Simulation summary

We ran HSE06 on interstitial H in amorphous In-Ga oxide (In:Ga = 1:2) (180-atom sample no. 1) (remark: a learned potential made the glass; the activation energy is too high, to judge by measurements) and found that its long-range migration barrier from the lowest-energy site, charge state +1 is 1.50 eV.

When an O vacancy in amorphous In-Ga-Zn oxide (In:Ga:Zn = 3:1:2) (168-atom sample no. 3) is calculated with HISS (remark: a learned potential made the glass; not checked against measurements; the highest saddle's energy is only estimated; corrected for the glass's own relaxation), the long-range migration barrier from the lowest-energy site, charge state +2 is 1.75 eV.

When oxygen vacancy in amorphous mixed In–Ga oxide, metal ratio In:Ga = 3:1 (simulation cell of 180 atoms, sample ID 4) is calculated with HISS (remark: a learned potential made the glass; not checked against measurements; the highest saddle's energy is only estimated; corrected for the glass's own relaxation; a lower path may be missing), the long-range migration barrier from the lowest-energy site, charge state +2 is 1.29 eV.

When interstitial H in amorphous In-Zn oxide (In:Zn = 5:1) (174-atom sample no. 3) is calculated with HISS (remark: a learned potential made the glass; the activation energy is too high, to judge by measurements; corrected for the glass's own relaxation), the long-range migration barrier from the lowest-energy site, charge state +1 is 1.25 eV.

We ran DD-PBE0 on amorphous indium gallium zinc oxide (In:Ga:Zn = 3:2:1 in atomic ratio) with interstitial hydrogen (simulation cell of 174 atoms, sample ID 4) (remark: a learned potential made the glass; the activation energy is too high, to judge by measurements) and found that its long-range migration barrier from the lowest-energy site, charge state +1 is 1.32 eV.

We ran r2SCAN on oxygen vacancy in amorphous mixed In–Zn oxide, metal ratio In:Zn = 2:1 (simulation cell of 168 atoms, sample ID 6) (remark: a learned potential made the glass; not checked against measurements) and found that its long-range migration barrier from the lowest-energy site, charge state +2 is 0.94 eV.

We ran HSE06 (relaxed in HSE06) on interstitial H in amorphous In-Zn oxide (In:Zn = 1:2) (156-atom sample no. 3) (remark: a learned potential made the glass; the activation energy is too high, to judge by measurements) and found that its long-range migration barrier from the lowest-energy site, charge state +1 is 1.47 eV.

We ran DD-PBE0 on a-Ga-Zn-O (Ga:Zn = 1:5) containing an H_i defect (simulation cell of 150 atoms, sample ID 1) (remark: a learned potential made the glass; the activation energy is too high, to judge by measurements) and found that its long-range migration barrier from the lowest-energy site, charge state +1 is 1.48 eV.

We ran HSE06 (relaxed in HSE06) on an O vacancy in amorphous Ga-Zn oxide (Ga:Zn = 2:1) (168-atom sample no. 4) (remark: a learned potential made the glass; not checked against measurements) and found that its long-range migration barrier from the lowest-energy site, charge state +2 is 1.43 eV.

When amorphous indium gallium zinc oxide (In:Ga:Zn = 2:2:1 in atomic ratio) with interstitial hydrogen (simulation cell of 168 atoms, sample ID 2) is calculated with r2SCAN (remark: a learned potential made the glass; the activation energy is too high, to judge by measurements), the long-range migration barrier from the lowest-energy site, charge state +1 is 1.42 eV.

When amorphous indium gallium zinc oxide (In:Ga:Zn = 1:1:2 in atomic ratio) with interstitial hydrogen (simulation cell of 162 atoms, sample ID 1) is calculated with HISS (remark: a learned potential made the glass; the activation energy is too high, to judge by measurements), the long-range migration barrier from the lowest-energy site, charge state +1 is 1.38 eV.

When a-In-Zn-O (In:Zn = 1:5) containing an H_i defect (simulation cell of 150 atoms, sample ID 6) is calculated with HSE06 (relaxed in HSE06) (remark: a learned potential made the glass; the activation energy is too high, to judge by measurements; the highest saddle's energy is only estimated), the long-range migration barrier from the lowest-energy site, charge state +1 is 1.03 eV.

When amorphous indium gallium zinc oxide (In:Ga:Zn = 2:1:1 in atomic ratio) with interstitial hydrogen (simulation cell of 171 atoms, sample ID 6) is calculated with HISS (remark: a learned potential made the glass; the activation energy is too high, to judge by measurements), the long-range migration barrier from the lowest-energy site, charge state +1 is 1.38 eV.

When oxygen vacancy in amorphous mixed Ga–Zn oxide, metal ratio Ga:Zn = 1:2 (mean of the samples) is calculated with r2SCAN (remark: a learned potential made the glass; not checked against measurements), the long-range migration barrier from the lowest-energy site, charge state +2 is 1.47 eV.

When oxygen vacancy (V_O) in amorphous indium gallium zinc oxide with In:Ga:Zn = 2:1:3 (simulation cell of 162 atoms, sample ID 6) is calculated with HSE06 (remark: a learned potential made the glass; not checked against measurements), the long-range migration barrier from the lowest-energy site, charge state +2 is 1.30 eV.

When oxygen vacancy (V_O) in amorphous indium gallium zinc oxide with In:Ga:Zn = 1:3:6 (simulation cell of 154 atoms, sample ID 4) is calculated with DD-PBE0 (remark: a learned potential made the glass; not checked against measurements; corrected for the glass's own relaxation), the long-range migration barrier from the lowest-energy site, charge state +2 is 1.23 eV.

When oxygen vacancy in amorphous mixed In–Zn oxide, metal ratio In:Zn = 1:1 (simulation cell of 162 atoms, sample ID 4) is calculated with DD-PBE0 (remark: a learned potential made the glass; not checked against measurements; the highest saddle's energy is only estimated), the long-range migration barrier from the lowest-energy site, charge state +2 is 1.46 eV.

When oxygen vacancy in low-density amorphous InGaZnO4 (4.75 g/cm³) (mean of the samples) is calculated with DD-PBE0 (remark: a learned potential made the glass; not checked against measurements), the long-range migration barrier from the lowest-energy site, charge state +2 is 1.69 eV.

When a-Ga-Zn-O (Ga:Zn = 5:1) containing an H_i defect (simulation cell of 174 atoms, sample ID 6) is calculated with HISS (remark: a learned potential made the glass; the activation energy is too high, to judge by measurements), the long-range migration barrier from the lowest-energy site, charge state +1 is 2.13 eV.

We ran HISS on a-In-Zn-O (In:Zn = 1:3) containing an H_i defect (simulation cell of 153 atoms, sample ID 4) (remark: a learned potential made the glass; the activation energy is too high, to judge by measurements; the highest saddle's energy is only estimated) and found that its long-range migration barrier from the lowest-energy site, charge state +1 is 1.24 eV.

We ran HSE06 (relaxed in HSE06) on amorphous indium gallium zinc oxide (In:Ga:Zn = 1:2:1 in atomic ratio) with interstitial hydrogen (mean of the samples) (remark: a learned potential made the glass; the activation energy is too high, to judge by measurements) and found that its long-range migration barrier from the lowest-energy site, charge state +1 is 1.37 eV.

When a-Ga-Zn-O (Ga:Zn = 1:1) containing an H_i defect (simulation cell of 162 atoms, sample ID 7) is calculated with HSE06 (remark: a learned potential made the glass; the activation energy is too high, to judge by measurements), the long-range migration barrier from the lowest-energy site, charge state +1 is 1.30 eV.

When amorphous indium gallium zinc oxide (In:Ga:Zn = 2:1:2 in atomic ratio) with interstitial hydrogen (mean of the samples) is calculated with HSE06 (relaxed in HSE06) (remark: a learned potential made the glass; the activation energy is too high, to judge by measurements), the long-range migration barrier from the lowest-energy site, charge state +1 is 1.35 eV.

When oxygen vacancy (V_O) in amorphous indium gallium zinc oxide with In:Ga:Zn = 3:1:1 (simulation cell of 168 atoms, sample ID 6) is calculated with DD-PBE0 (remark: a learned potential made the glass; not checked against measurements), the long-range migration barrier from the lowest-energy site, charge state +2 is 1.80 eV.

We ran HSE06 on amorphous indium gallium zinc oxide (In:Ga:Zn = 4:2:3 in atomic ratio) with interstitial hydrogen (mean of the samples) (remark: a learned potential made the glass; the activation energy is too high, to judge by measurements) and found that its long-range migration barrier from the lowest-energy site, charge state +1 is 1.50 eV.

When amorphous indium gallium zinc oxide (In:Ga:Zn = 5:1:6 in atomic ratio) with interstitial hydrogen (simulation cell of 162 atoms, sample ID 3) is calculated with HSE06 (remark: a learned potential made the glass; the activation energy is too high, to judge by measurements), the long-range migration barrier from the lowest-energy site, charge state +1 is 1.29 eV.

We ran DD-PBE0 on interstitial H in amorphous In-Ga-Zn oxide (In:Ga:Zn = 2:3:1) (174-atom sample no. 4) (remark: a learned potential made the glass; the activation energy is too high, to judge by measurements) and found that its long-range migration barrier from the lowest-energy site, charge state +1 is 1.40 eV.

We ran DD-PBE0 on amorphous indium gallium zinc oxide (In:Ga:Zn = 1:1:4 in atomic ratio) with interstitial hydrogen (simulation cell of 156 atoms, sample ID 3) (remark: a learned potential made the glass; the activation energy is too high, to judge by measurements) and found that its long-range migration barrier from the lowest-energy site, charge state +1 is 1.24 eV.

When O-vacancy defect in amorphous Ga2O3 (mean of the samples) is calculated with HSE06 (relaxed in HSE06) (remark: a learned potential made the glass; not checked against measurements), the long-range migration barrier from the lowest-energy site, charge state +2 is 1.74 eV.

We ran DD-PBE0 on interstitial H in amorphous In-Ga-Zn oxide (In:Ga:Zn = 1:4:1) (174-atom sample no. 6) (remark: a learned potential made the glass; the activation energy is too high, to judge by measurements) and found that its long-range migration barrier from the lowest-energy site, charge state +1 is 1.53 eV.

We ran HSE06 (relaxed in HSE06) on a-In-Ga-O (In:Ga = 1:5) containing an H_i defect (simulation cell of 180 atoms, sample ID 7) (remark: a learned potential made the glass; the activation energy is too high, to judge by measurements) and found that its long-range migration barrier from the lowest-energy site, charge state +1 is 1.39 eV.

We ran HSE06 on oxygen vacancy (V_O) in amorphous indium gallium zinc oxide with In:Ga:Zn = 5:1:3 (simulation cell of 168 atoms, sample ID 3) (remark: a learned potential made the glass; not checked against measurements) and found that its long-range migration barrier from the lowest-energy site, charge state +2 is 1.62 eV.